DFT results

•Si≡O_3 centre near the polar-face 4H-SiC/SiO2 interface, depth 4.6 Å in a-SiO2 from interface 1, on Si-face 4H-SiC (0001) by HSE06 (remark: one site in one model; shallow levels aren't counted) -> favored charge state with the Fermi energy at the 4H-SiC VBM 1 e, stable charge state at the CBM of 4H-SiC -1 e